With r2SCAN+rVV10, we obtain for initially clean Ir(100) after adsorption of 0.9 Br atoms per nm² (1.18 nm² cell) a mean Bader charge before modification of surface Ir bonded to 1 Br of the added atoms of -0.06 e, a post-modification mean Bader charge of surface Ir bound to 1 added Br of -0.01 e, a pre-modification average Ir–Ir back-bond distance (bonds that remain unbroken) at surface Ir sites that bind 1 added Br of 2.673 Å and an average backbond length to Ir after the modification for surface Ir bound to 1 of the added Br (intact backbonds only) of 2.696 Å. Calculations on InP (110) surface, bare before adsorption, with 16.3 × 10¹⁴ Br atoms/cm² adsorbed (1.47 nm² cell) with r2SCAN+rVV10 (remark: a lower structure may exist; a rebuilt layer, which a real surface needn't reach) yield a mean Bader charge before modification of surface P bonded to 1 Br of the added atoms of -0.93 e, a post-modification mean Bader charge of surface P bound to 1 added Br of -0.16 e, a mean P–In back-bond length before modification, for back bonds that stay intact, surface P bonded to 1 of the added Br of 2.570 Å and an average length of the unbroken P–In back bonds after surface modification, for surface P atoms with 1 added Br attached of 2.552 Å. With r2SCAN+rVV10, we obtain for the reconstructed fluorinated monoclinic HfO2(-111) surface bearing F, after adsorption of 1.5 HF/nm² (1.31 nm² cell) (remark: a rebuilt layer, which a real surface needn't reach) a mean Bader charge of lifted surface O bonded to 2 H from the added atoms, before modification of -1.33 e, a final mean Bader charge on lifted surface O with 2 bonds to added H of -1.24 e, an average length of the intact O–Hf back bonds before surface modification (lifted surface O bonded to 2 added H) of 2.018 Å and an O–Hf bond length following modification, averaged over the intact back bonds of raised surface O bonded to 2 added H of 2.220 Å. Calculations on the initially bare NiSi(010) surface (Pnma, shortest axis b) at an adsorbed O coverage of 7.1 nm⁻² (1.13 nm² cell) with r2SCAN+rVV10 (remark: a rebuilt layer, which a real surface needn't reach; the starting surface has a lower form) yield a mean Bader charge before modification of surface Si bonded to 1 O of the added atoms of 0.28 e, a post-modification mean Bader charge of surface Si bound to 1 added O of 1.27 e, a bond distance before modification, averaged over the intact back bonds to the Ni and Si neighbors of surface Si that goes on to bind 1 added O of 2.354 Å and a bond distance averaged over the intact back bonds from surface Si carrying 1 added O to its Ni and Si neighbors, after modification of 2.334 Å. With r2SCAN+rVV10, we obtain for rutile SnO2(110) hydroxylated with 4.7 terminal + 4.7 bridging OH nm⁻², with 0.8 OH nm⁻² exchanged for Br (1.29 nm² cell) (remark: sensitive to the slab's thickness) a mean Bader charge before modification of surface Sn bonded to 1 Br of the added atoms of 2.60 e, a post-modification mean Bader charge of surface Sn bound to 1 added Br of 2.48 e, a mean Sn–O back-bond length before modification, for back bonds that stay intact, surface Sn bonded to 1 of the added Br of 2.078 Å and an average length of the unbroken Sn–O back bonds after surface modification, for surface Sn atoms with 1 added Br attached of 2.073 Å. With r2SCAN+rVV10, we obtain for initially clean W(110) after adsorption of 10.6 S atoms per nm² (0.85 nm² cell) a mean Bader charge before modification of surface W bonded to 2 S of the added atoms of -0.07 e, a post-modification mean Bader charge of surface W bound to 2 added S of 0.41 e, a pre-modification average W–W back-bond distance (bonds that remain unbroken) at surface W sites that bind 2 added S of 2.718 Å and an average backbond length to W after the modification for surface W bound to 2 of the added S (intact backbonds only) of 2.702 Å. Calculations on initially clean Ge(100)-p(2×2) with buckled dimers after adsorption of 1.6 S atoms per nm² (1.28 nm² cell) with r2SCAN+rVV10 (remark: a rebuilt layer, which a real surface needn't reach) yield a mean Bader charge of lifted surface Ge bonded to 1 S from the added atoms, before modification of 0.03 e and a final mean Bader charge on lifted surface Ge with 1 bonds to added S of 0.60 e. Calculations on initially clean, unterminated 4H-SiC(11-20) after adsorbing 18.6 nm⁻² of Cl (1.07 nm² cell) with r2SCAN+rVV10 (remark: a rebuilt layer, which a real surface needn't reach) yield a mean Bader charge of lifted surface Si bonded to 3 Cl from the added atoms, before modification of 2.76 e, a final mean Bader charge on lifted surface Si with 3 bonds to added Cl of 3.00 e, an average length of the intact Si–C back bonds before surface modification (lifted surface Si bonded to 3 added Cl) of 1.764 Å and a Si–C bond length following modification, averaged over the intact back bonds of raised surface Si bonded to 3 added Cl of 1.879 Å.